Relaxed structures from a DFT study of Sc on Si's site next to a vacancy of C in SiC (P63mc)

They can include metastable forms and reference structures, such as a clean host or a free molecule. Learned potentials proposed many of the starting structures, and made any amorphous part.

A periodic cell (C199ScSi199, charge +1), relaxed in r2SCAN:
399
Lattice="15.3893 0 0 -7.6947 13.3275 0 0 0 20.1545" pbc="T T T"
Si 3.078 0 -0.001
Si 6.155 -0.001 0.001
Si 9.233 0 -0.002
Si 4.617 2.665 -0.001
Si 7.695 2.666 0
Si 6.156 5.331 -0.002
Si 9.233 5.331 -0.001
Si -4.617 7.996 0
Si -1.539 7.997 -0.002
Si 7.695 7.996 -0.002
Si -6.156 10.662 -0.001
Si -3.078 10.663 0.001
Si 0 10.662 -0.002
C -0.001 0 1.891
C 3.076 0.001 1.893
C 6.153 0 1.894
C 9.232 0.001 1.888
C 12.309 0.001 1.888
C 1.538 2.666 1.891
C 4.615 2.666 1.892
C 7.693 2.666 1.889
C 10.771 2.666 1.888
C 13.848 2.667 1.888
C -3.08 5.332 1.888
C -0.001 5.333 1.888
C 3.077 5.333 1.887
C 6.155 5.332 1.888
C 9.232 5.332 1.889
C -4.618 7.997 1.889
C -1.54 7.997 1.888
C 1.538 7.997 1.888
C 4.616 7.997 1.887
C 7.694 7.997 1.888
C -6.157 10.664 1.892
C -3.079 10.665 1.894
C 0 10.662 1.888
C 3.077 10.662 1.888
C 6.154 10.662 1.887
Si -0.004 1.78 2.51
Si 3.077 1.777 2.517
Si 6.156 1.778 2.518
Si 9.232 1.777 2.518
Si 12.308 1.778 2.515
Si -1.542 4.445 2.515
Si 1.538 4.447 2.511
Si 4.616 4.445 2.515
Si 7.694 4.443 2.518
Si 10.771 4.444 2.517
Si -3.079 7.11 2.518
Si -0.001 7.111 2.516
Si 3.077 7.11 2.516
Si 6.155 7.109 2.516
Si 9.233 7.108 2.518
Si -4.618 9.773 2.518
Si -1.539 9.774 2.517
Si 1.538 9.774 2.517
Si 4.615 9.773 2.516
Si 7.692 9.773 2.515
Si -6.156 12.44 2.517
Si -3.082 12.442 2.523
Si 0 12.438 2.517
Si 3.075 12.439 2.516
Si 6.152 12.438 2.511
C -0.006 1.781 4.411
C 3.074 1.778 4.425
C 6.154 1.778 4.414
C 9.231 1.777 4.415
C 12.307 1.778 4.413
C -1.542 4.446 4.413
C 1.537 4.449 4.412
C 4.615 4.446 4.41
C 7.693 4.443 4.415
C 10.77 4.444 4.414
C -3.079 7.11 4.415
C -0.001 7.111 4.413
C 3.077 7.11 4.413
C 6.154 7.109 4.413
C 9.232 7.109 4.415
C -4.619 9.774 4.414
C -1.539 9.775 4.412
C 1.538 9.774 4.414
C 4.615 9.774 4.413
C 7.691 9.773 4.41
C -6.158 12.442 4.425
C -3.086 12.444 4.433
C -0.001 12.438 4.412
C 3.075 12.439 4.413
C 6.149 12.438 4.412
Si 3.07 0.005 5.045
Si 6.16 0.001 5.037
Si 9.231 0 5.035
Si 12.303 0.001 5.03
Si 15.378 0.001 5.009
Si 1.532 2.675 5.009
Si 4.621 2.673 5.031
Si 7.693 2.667 5.038
Si 10.767 2.668 5.035
Si 13.84 2.671 5.028
Si -0.005 5.338 5.03
Si 3.08 5.336 5.032
Si 6.156 5.333 5.034
Si 9.231 5.332 5.037
Si 12.307 5.335 5.035
Si -4.619 7.997 5.038
Si -1.54 7.999 5.035
Si 1.538 7.999 5.035
Si 4.616 7.997 5.034
Si 7.693 7.995 5.034
Si -3.077 10.658 5.037
Si -0.001 10.662 5.037
Si 3.076 10.662 5.035
Si 6.153 10.658 5.032
Si 9.229 10.654 5.031
C 9.233 -0.001 6.925
C 12.304 0 6.922
C 15.364 0.001 6.924
C 1.526 2.688 6.924
C 4.618 2.677 6.915
C 7.692 2.665 6.929
C 10.769 2.666 6.926
C 13.841 2.671 6.923
C -3.081 5.334 6.926
C -0.004 5.338 6.922
C 3.076 5.333 6.925
C 6.155 5.334 6.924
C 9.232 5.332 6.927
C -4.618 7.999 6.929
C -1.538 7.998 6.925
C 1.539 7.997 6.926
C 4.616 7.997 6.926
C 7.692 7.995 6.924
C -3.071 10.659 6.918
C 0.001 10.662 6.927
C 3.078 10.662 6.926
C 6.153 10.663 6.925
C 9.224 10.656 6.915
C -1.533 13.323 6.918
C 3.066 0.007 7.014
Si 1.49 0.917 7.423
Si 13.823 0.899 7.541
Si -0.023 3.573 7.541
Si 3.089 3.56 7.54
Si 7.695 11.538 7.54
Si 4.666 0.916 7.572
Si 7.699 0.887 7.563
Si 10.765 0.89 7.555
Si 6.16 3.562 7.56
Si 9.23 3.556 7.558
Si 12.299 3.561 7.555
Si -1.544 6.225 7.555
Si 1.538 6.224 7.553
Si 4.62 6.221 7.553
Si 7.694 6.22 7.558
Si 10.769 6.222 7.558
Si -3.075 8.882 7.564
Si 0 8.886 7.558
Si 3.078 8.885 7.556
Si 6.156 8.882 7.553
Si 9.229 8.877 7.56
Si -4.616 11.494 7.572
Si -1.538 11.55 7.56
Si 4.613 11.549 7.553
Si 1.538 11.55 7.558
C 13.836 0.906 9.439
C 4.753 0.961 9.408
C 3.08 3.525 9.441
C -0.022 3.558 9.439
C -4.611 11.396 9.408
C 7.721 11.563 9.441
C 7.723 0.885 9.457
C 10.779 0.891 9.451
C 6.17 3.579 9.455
C 9.236 3.555 9.453
C 12.305 3.558 9.452
C -1.538 6.213 9.451
C 1.54 6.215 9.452
C 4.618 6.215 9.451
C 7.695 6.219 9.453
C 10.772 6.217 9.453
C -3.06 8.862 9.457
C 0.005 8.881 9.454
C 3.08 8.884 9.453
C 6.16 8.887 9.451
C 9.219 8.86 9.455
C -1.533 11.547 9.453
C 1.545 11.549 9.454
C 4.621 11.552 9.452
Sc 2.881 0.114 9.915
Si 6.173 0.001 10.078
Si 4.66 2.664 10.084
Si 7.701 2.663 10.078
Si 10.768 2.668 10.079
Si 13.827 2.679 10.085
Si 1.506 2.781 10.097
Si 3.077 5.342 10.084
Si 6.166 5.337 10.082
Si 9.234 5.331 10.078
Si 12.307 5.334 10.079
Si -0.005 5.351 10.081
Si -4.612 7.992 10.078
Si -1.532 7.99 10.081
Si 1.54 8 10.079
Si 4.613 7.999 10.081
Si 7.695 7.985 10.082
Si -6.133 10.626 10.084
Si -3.071 10.647 10.078
Si 0.002 10.661 10.078
Si 3.076 10.659 10.079
Si 6.145 10.657 10.084
Si 1.548 13.325 10.081
Si 4.597 13.322 10.081
Si 7.578 13.298 10.097
C 0.019 0.01 11.955
C 12.315 0 11.964
C 1.54 2.644 11.955
C -1.541 2.667 11.965
C 4.622 2.666 11.97
C 7.697 2.665 11.967
C 10.773 2.665 11.966
C -3.077 5.331 11.966
C 0.002 5.328 11.964
C 3.081 5.326 11.965
C 6.158 5.333 11.969
C 9.234 5.331 11.967
C -4.615 7.995 11.967
C -1.534 7.993 11.968
C 1.542 7.994 11.966
C 4.62 7.995 11.967
C 7.694 7.994 11.969
C -6.154 10.657 11.97
C -3.073 10.658 11.968
C 0.004 10.66 11.967
C 3.082 10.661 11.966
C 6.162 10.662 11.965
C -1.533 13.326 11.968
C 1.545 13.325 11.968
C 3.08 -0.001 12.065
Si -0.008 1.782 12.605
Si 3.098 1.755 12.615
Si 6.161 1.771 12.601
Si 9.233 1.775 12.599
Si 12.306 1.779 12.601
Si -1.543 4.446 12.601
Si 4.625 4.439 12.602
Si 7.697 4.441 12.6
Si 10.772 4.443 12.599
Si 1.542 4.454 12.599
Si -3.076 7.109 12.599
Si 0.002 7.111 12.602
Si 3.08 7.11 12.6
Si 6.159 7.106 12.603
Si 9.236 7.107 12.6
Si -4.609 9.772 12.601
Si -1.537 9.773 12.599
Si 1.54 9.773 12.599
Si 4.616 9.771 12.6
Si 7.702 9.768 12.602
Si -6.127 12.432 12.615
Si -3.082 12.441 12.596
Si 0.001 12.438 12.599
Si 3.076 12.436 12.602
Si 6.147 12.431 12.599
C 0.003 1.776 14.491
C 3.08 1.789 14.507
C 6.157 1.775 14.496
C 9.235 1.776 14.493
C 12.313 1.777 14.492
C -1.538 4.441 14.492
C 1.54 4.438 14.488
C 4.62 4.443 14.494
C 7.696 4.441 14.494
C 10.774 4.442 14.493
C -3.076 7.107 14.493
C 0.002 7.106 14.494
C 3.08 7.106 14.492
C 6.157 7.107 14.495
C 9.235 7.107 14.494
C -4.615 9.774 14.496
C -1.535 9.771 14.494
C 1.542 9.772 14.493
C 4.619 9.773 14.492
C 7.696 9.77 14.494
C -6.165 12.432 14.507
C -3.066 12.432 14.502
C 0.005 12.437 14.494
C 3.081 12.438 14.494
C 6.16 12.441 14.488
Si 9.234 -0.001 15.118
Si 12.311 0.001 15.117
Si -1.539 2.666 15.119
Si 1.543 2.665 15.123
Si 4.621 2.667 15.123
Si 7.695 2.664 15.118
Si 10.771 2.666 15.118
Si -3.079 5.332 15.118
Si -0.001 5.331 15.117
Si 3.083 5.33 15.116
Si 6.159 5.33 15.119
Si 9.234 5.331 15.117
Si -4.615 7.997 15.118
Si -1.538 7.996 15.118
Si 1.541 7.996 15.118
Si 4.619 7.995 15.118
Si 7.697 7.994 15.119
Si -3.073 10.662 15.12
Si 0.002 10.661 15.117
Si 3.079 10.661 15.118
Si 6.159 10.659 15.116
Si 9.234 10.658 15.123
Si -7.692 13.324 15.123
Si -4.611 13.324 15.111
Si -1.536 13.323 15.12
C -0.001 0.001 17.009
C 3.079 -0.001 17.005
C 6.158 0 17.01
C 9.235 0 17.006
C 12.313 0 17.004
C -1.538 2.665 17.005
C 1.537 2.666 17.009
C 4.619 2.666 17.01
C 7.696 2.665 17.007
C 10.773 2.665 17.005
C -3.077 5.331 17.005
C 0.001 5.329 17.004
C 3.078 5.329 17.004
C 6.157 5.33 17.007
C 9.235 5.331 17.006
C -4.616 7.996 17.007
C -1.538 7.996 17.006
C 1.54 7.996 17.005
C 4.617 7.996 17.005
C 7.696 7.996 17.007
C -6.155 10.66 17.01
C -3.076 10.66 17.01
C 0.001 10.661 17.006
C 3.079 10.662 17.005
C 6.157 10.663 17.004
Si 1.541 0.887 17.636
Si 4.618 0.887 17.637
Si 7.695 0.888 17.638
Si 10.773 0.888 17.635
Si 13.851 0.889 17.637
Si 0 3.554 17.637
Si 3.079 3.553 17.637
Si 6.158 3.553 17.638
Si 9.234 3.554 17.636
Si 12.311 3.554 17.635
Si -1.539 6.22 17.635
Si 1.539 6.219 17.635
Si 4.618 6.219 17.635
Si 7.696 6.219 17.636
Si 10.773 6.219 17.636
Si -3.077 8.885 17.638
Si 0 8.885 17.636
Si 3.078 8.885 17.635
Si 6.157 8.884 17.635
Si 9.235 8.884 17.638
Si 7.696 11.55 17.637
Si -4.615 11.55 17.637
Si -1.538 11.55 17.637
Si 1.539 11.55 17.636
Si 4.617 11.55 17.635
C 1.539 0.889 19.533
C 4.616 0.888 19.534
C 7.694 0.889 19.534
C 10.773 0.889 19.53
C 13.85 0.889 19.532
C -0.001 3.554 19.532
C 3.077 3.554 19.532
C 6.156 3.554 19.534
C 9.233 3.554 19.531
C 12.311 3.554 19.531
C -1.539 6.219 19.53
C 1.538 6.22 19.53
C 4.616 6.219 19.53
C 7.695 6.22 19.531
C 10.772 6.22 19.531
C -3.078 8.885 19.534
C 0 8.885 19.531
C 3.078 8.885 19.53
C 6.156 8.885 19.53
C 9.234 8.885 19.534
C -4.617 11.551 19.534
C -1.539 11.551 19.534
C 1.539 11.551 19.531
C 4.617 11.551 19.53
C 7.694 11.551 19.532
Si 0 0 20.152
Si 12.31 0 20.152
Si -1.541 2.667 20.152
Si 1.539 2.666 20.152
Si 10.771 2.666 20.152
Si -3.079 5.332 20.152
Si -0.001 5.332 20.152
Si 3.077 5.332 20.151
Si 1.539 7.997 20.152
Si 4.616 7.997 20.152
Si 3.077 10.662 20.152
Si 6.155 10.662 20.151

A periodic cell (C199ScSi199, net moment 1 μB), relaxed in r2SCAN:
399
Lattice="15.3893 0 0 -7.6947 13.3275 0 0 0 20.1545" pbc="T T T"
Si 0 0 -0.001
Si 9.233 0 -0.002
Si 12.31 0.001 -0.001
Si -1.541 2.667 -0.001
Si 1.539 2.666 -0.001
Si 4.617 2.665 -0.001
Si 7.695 2.666 -0.001
Si 10.771 2.666 0
Si -3.079 5.332 -0.001
Si -0.001 5.332 -0.001
Si 3.078 5.332 -0.002
Si 6.156 5.331 -0.001
Si 9.233 5.331 -0.001
Si -4.617 7.996 -0.001
Si 1.539 7.997 -0.001
Si 4.617 7.997 -0.001
Si 7.695 7.996 -0.001
Si -6.155 10.662 -0.001
Si 3.078 10.662 -0.001
Si 6.155 10.661 -0.002
C 0.001 -0.001 1.888
C 3.08 -0.001 1.887
C 6.158 -0.001 1.886
C 9.235 0 1.887
C 12.311 0 1.888
C -1.54 2.666 1.888
C 1.54 2.665 1.888
C 4.618 2.665 1.888
C 7.696 2.665 1.888
C 10.772 2.666 1.889
C -3.078 5.331 1.889
C 0 5.331 1.888
C 3.079 5.332 1.887
C 6.157 5.331 1.888
C 9.234 5.331 1.889
C -4.616 7.996 1.888
C -1.538 7.995 1.887
C 1.54 7.996 1.889
C 4.617 7.996 1.889
C 7.695 7.996 1.888
C -6.155 10.662 1.888
C -3.076 10.66 1.886
C 0.003 10.66 1.886
C 3.079 10.661 1.889
C 6.156 10.661 1.887
Si -0.002 1.778 2.512
Si 3.08 1.775 2.516
Si 6.158 1.776 2.517
Si 9.234 1.776 2.519
Si 12.31 1.777 2.517
Si -1.539 4.444 2.517
Si 1.54 4.445 2.513
Si 4.618 4.443 2.516
Si 7.695 4.442 2.519
Si 10.772 4.443 2.519
Si -3.077 7.108 2.519
Si 0.001 7.108 2.518
Si 3.079 7.107 2.519
Si 6.157 7.108 2.518
Si 9.234 7.108 2.519
Si -4.615 9.772 2.517
Si -1.535 9.772 2.515
Si 1.541 9.772 2.518
Si 4.618 9.773 2.519
Si 7.694 9.772 2.516
Si -6.153 12.439 2.516
Si -3.074 12.437 2.514
Si 0.003 12.437 2.515
Si 3.079 12.438 2.518
Si 6.154 12.437 2.513
C -0.003 1.779 4.407
C 3.079 1.774 4.415
C 6.158 1.775 4.411
C 9.234 1.776 4.415
C 12.311 1.777 4.414
C -1.539 4.443 4.414
C 1.54 4.446 4.408
C 4.618 4.444 4.409
C 7.696 4.441 4.415
C 10.773 4.442 4.415
C -3.076 7.108 4.415
C 0.003 7.107 4.414
C 3.081 7.106 4.416
C 6.157 7.107 4.414
C 9.235 7.108 4.415
C -4.614 9.773 4.411
C -1.532 9.769 4.408
C 1.544 9.771 4.414
C 4.62 9.772 4.416
C 7.694 9.772 4.409
C -6.152 12.44 4.415
C -3.07 12.435 4.409
C 0.007 12.435 4.408
C 3.081 12.437 4.414
C 6.153 12.436 4.408
Si 12.312 -0.001 5.034
Si 15.386 0 5.015
Si 1.537 2.669 5.015
Si 4.62 2.669 5.03
Si 7.695 2.664 5.039
Si 10.771 2.665 5.037
Si 13.847 2.667 5.032
Si -3.078 5.332 5.037
Si 0.001 5.331 5.034
Si 3.081 5.329 5.037
Si 6.157 5.331 5.036
Si 9.233 5.331 5.039
Si -4.615 7.997 5.039
Si -1.536 7.995 5.036
Si 1.542 7.994 5.038
Si 4.62 7.995 5.039
Si 7.696 7.996 5.036
Si -3.069 10.656 5.03
Si 0.005 10.659 5.036
Si 3.081 10.66 5.038
Si 6.159 10.661 5.037
Si 9.233 10.657 5.03
Si -4.606 13.321 5.034
Si -1.529 13.323 5.03
Si 1.542 13.325 5.036
C 12.314 0 6.926
C 15.374 0 6.907
C 1.531 2.679 6.907
C 4.618 2.673 6.91
C 7.694 2.664 6.928
C 10.771 2.665 6.927
C 13.846 2.668 6.924
C -3.078 5.332 6.927
C 0.001 5.329 6.926
C 3.078 5.323 6.931
C 6.157 5.332 6.925
C 9.233 5.331 6.928
C -4.615 7.998 6.928
C -1.533 7.991 6.925
C 1.544 7.992 6.928
C 4.62 7.995 6.93
C 7.694 7.995 6.925
C -3.06 10.65 6.909
C 0.008 10.657 6.924
C 3.084 10.66 6.928
C 6.163 10.666 6.931
C 9.228 10.657 6.91
C -4.589 13.311 6.943
C -1.519 13.318 6.909
C 1.547 13.325 6.925
Si 1.533 0.892 7.448
Si 13.845 0.894 7.549
Si 3.077 3.54 7.55
Si -0.008 3.556 7.549
Si 7.706 11.558 7.55
Si 4.67 0.905 7.553
Si 7.704 0.884 7.561
Si 10.774 0.888 7.557
Si 6.157 3.557 7.56
Si 9.231 3.554 7.559
Si 12.305 3.558 7.557
Si -1.538 6.218 7.557
Si 1.541 6.215 7.557
Si 4.618 6.215 7.557
Si 7.694 6.22 7.559
Si 10.771 6.222 7.559
Si -3.069 8.879 7.561
Si 0.004 8.882 7.558
Si 3.081 8.883 7.558
Si 6.16 8.886 7.557
Si 9.231 8.883 7.56
Si -4.604 11.497 7.553
Si -1.532 11.546 7.554
Si 1.544 11.548 7.558
Si 4.621 11.551 7.557
C 13.841 0.911 9.448
C 4.757 0.96 9.391
C -0.025 3.551 9.448
C -4.609 11.394 9.391
C -1.53 11.545 9.447
C 7.723 0.884 9.454
C 10.782 0.891 9.453
C 3.051 3.489 9.453
C 6.163 3.578 9.455
C 9.231 3.556 9.454
C 12.299 3.561 9.454
C -1.537 6.21 9.453
C 1.538 6.209 9.455
C 4.609 6.207 9.455
C 7.692 6.221 9.454
C 10.769 6.221 9.454
C -3.059 8.863 9.454
C 0.007 8.879 9.453
C 3.081 8.884 9.454
C 6.163 8.898 9.455
C 9.217 8.867 9.455
C 1.548 11.548 9.453
C 4.625 11.557 9.455
C 7.738 11.607 9.453
Sc 2.846 0.134 9.835
Si 6.165 0.002 10.068
Si 12.305 0.001 10.083
Si 15.334 0.055 10.136
Si 1.464 2.685 10.136
Si 4.647 2.655 10.077
Si 7.694 2.662 10.075
Si 10.765 2.668 10.078
Si 13.824 2.681 10.085
Si -0.004 5.336 10.083
Si 3.064 5.314 10.087
Si 6.16 5.335 10.081
Si 9.231 5.333 10.077
Si 12.306 5.336 10.078
Si -4.614 7.998 10.075
Si -1.533 7.989 10.079
Si 1.541 7.994 10.078
Si 4.614 7.998 10.08
Si 7.694 7.991 10.081
Si -6.131 10.642 10.077
Si -3.075 10.653 10.068
Si 0.003 10.66 10.074
Si 3.081 10.661 10.078
Si 6.163 10.683 10.087
Si 1.549 13.326 10.079
C 3.056 0.013 12.039
C 6.153 0.001 11.961
C 9.233 -0.001 11.968
C 12.309 0.002 11.97
C 15.376 0.01 12.002
C 1.523 2.672 12.002
C 4.613 2.666 11.969
C 7.691 2.666 11.966
C 10.768 2.667 11.967
C 13.842 2.67 11.973
C -0.003 5.332 11.97
C 3.074 5.325 11.97
C 6.153 5.333 11.97
C 9.23 5.333 11.967
C 12.308 5.334 11.967
C -4.619 7.999 11.966
C -1.538 7.997 11.968
C 1.54 7.995 11.967
C 4.617 7.996 11.967
C 7.691 7.998 11.97
C -6.158 10.665 11.969
C -3.08 10.664 11.961
C 0 10.662 11.964
C 3.08 10.662 11.967
C 6.159 10.668 11.97
Si -0.014 1.785 12.629
Si 3.078 1.76 12.612
Si 6.151 1.773 12.595
Si 9.228 1.777 12.597
Si 12.303 1.78 12.603
Si -1.546 4.448 12.603
Si 4.618 4.437 12.6
Si 7.692 4.442 12.597
Si 10.768 4.445 12.598
Si 1.534 4.454 12.614
Si -3.081 7.113 12.597
Si -0.003 7.113 12.6
Si 3.078 7.108 12.598
Si 6.156 7.108 12.601
Si 9.233 7.111 12.597
Si -4.616 9.78 12.595
Si -1.545 9.78 12.594
Si 1.537 9.775 12.596
Si 4.617 9.774 12.598
Si 7.7 9.776 12.6
Si -6.141 12.448 12.612
Si -0.008 12.441 12.594
Si 3.072 12.439 12.6
Si 6.143 12.438 12.614
Si -3.105 12.455 12.578
C -0.006 1.78 14.512
C 3.074 1.792 14.511
C 6.152 1.777 14.494
C 9.231 1.778 14.493
C 12.308 1.779 14.497
C -1.542 4.445 14.497
C 1.535 4.449 14.503
C 4.615 4.445 14.496
C 7.693 4.443 14.493
C 10.77 4.444 14.493
C -3.08 7.11 14.493
C -0.002 7.11 14.494
C 3.077 7.109 14.493
C 6.154 7.109 14.495
C 9.232 7.109 14.493
C -4.619 9.776 14.494
C -1.54 9.775 14.491
C 1.538 9.774 14.492
C 4.616 9.774 14.493
C 7.692 9.773 14.496
C -6.17 12.435 14.511
C -3.075 12.438 14.493
C -0.002 12.44 14.491
C 3.075 12.44 14.494
C 6.148 12.439 14.503
Si 3.076 0.001 15.109
Si 9.229 0 15.115
Si 12.306 0.001 15.121
Si 1.539 2.67 15.128
Si 4.614 2.668 15.121
Si 7.69 2.665 15.115
Si 10.768 2.667 15.117
Si 13.845 2.669 15.125
Si -0.004 5.335 15.121
Si 3.079 5.333 15.12
Si 6.155 5.332 15.117
Si 9.231 5.333 15.116
Si 12.307 5.334 15.117
Si -4.619 8.001 15.115
Si -1.542 8 15.115
Si 1.538 7.998 15.116
Si 4.616 7.997 15.117
Si 7.694 7.997 15.117
Si -3.079 10.668 15.113
Si -0.003 10.664 15.113
Si 3.076 10.662 15.116
Si 6.154 10.66 15.12
Si 9.23 10.663 15.121
Si -1.544 13.325 15.113
Si 7.691 13.325 15.128
C 3.076 0.001 17.005
C 6.155 0.001 17.005
C 9.232 0.001 17.005
C 12.309 0.002 17.009
C 15.385 0.002 17.014
C 1.536 2.668 17.014
C 4.618 2.667 17.01
C 7.693 2.666 17.005
C 10.77 2.667 17.006
C 13.846 2.668 17.012
C -0.003 5.333 17.009
C 3.077 5.332 17.008
C 6.155 5.332 17.006
C 9.232 5.332 17.005
C 12.309 5.333 17.006
C -4.618 7.997 17.005
C -1.54 7.998 17.005
C 1.538 7.997 17.005
C 4.616 7.997 17.006
C 7.694 7.997 17.006
C -3.079 10.662 17.005
C -0.001 10.663 17.004
C 3.077 10.662 17.005
C 6.155 10.662 17.008
C 9.232 10.66 17.01
Si 1.539 0.888 17.637
Si 4.615 0.888 17.634
Si 7.692 0.889 17.635
Si 10.769 0.89 17.636
Si 13.848 0.89 17.64
Si -0.003 3.556 17.64
Si 3.078 3.554 17.638
Si 6.155 3.554 17.637
Si 9.231 3.555 17.635
Si 12.308 3.556 17.638
Si -1.542 6.222 17.636
Si 1.538 6.221 17.636
Si 4.617 6.22 17.636
Si 7.694 6.22 17.636
Si 10.771 6.221 17.635
Si -3.079 8.887 17.635
Si -0.001 8.886 17.634
Si 3.077 8.886 17.635
Si 6.155 8.885 17.636
Si 9.233 8.885 17.637
Si -4.617 11.552 17.634
Si -1.541 11.551 17.633
Si 1.537 11.551 17.634
Si 4.615 11.551 17.636
Si 7.694 11.55 17.638
C 1.539 0.889 19.533
C 4.617 0.888 19.531
C 7.695 0.889 19.531
C 10.772 0.89 19.531
C 13.849 0.889 19.534
C -0.001 3.555 19.534
C 3.078 3.555 19.533
C 6.156 3.555 19.533
C 9.233 3.555 19.531
C 12.309 3.555 19.532
C -1.54 6.22 19.531
C 1.538 6.22 19.531
C 4.617 6.22 19.531
C 7.695 6.22 19.531
C 10.772 6.22 19.531
C -3.078 8.884 19.531
C 0 8.885 19.53
C 3.078 8.885 19.531
C 6.155 8.884 19.531
C 9.233 8.884 19.533
C -4.617 11.55 19.531
C -1.538 11.55 19.53
C 1.539 11.551 19.53
C 4.616 11.551 19.531
C 7.694 11.55 19.533
Si 3.079 0 20.152
Si 6.156 0 20.152
Si -1.539 7.997 20.152
Si -3.077 10.662 20.152
Si 0.001 10.662 20.151
